HISS gives V_O with NH added, near the amorphous HfO2/amorphous In2O3 interface (z = 2.0 Å into amorphous HfO2, with z = 0 at interface 1) (remark: one site in one model; a lower structure may be missing; the passivant doesn't stay bonded at the defect; includes a wider rearrangement of the stack; not checked against measurements) an E_b (positive if bound) relative to an isolated NH radical at fixed charge +2 of 2.40 eV, a binding energy relative to an isolated NH radical (positive if bound) with the Fermi level at the valence band maximum of amorphous In2O3 of 7.19 eV and an energy released on attaching a gas-phase NH radical with E_F midway between the VBM and CBM of amorphous In2O3 of 4.23 eV.